Computed values

Ca<sub>3</sub>IrO<sub>6</sub>Sr (No. 5) / r²SCAN / average spin moment per Ir atom including induced moments 1 μB
CaLa<sub>2</sub>NbO<sub>6</sub> (No. 148) / r²SCAN / average spin moment per Nb atom including induced moments 1 μB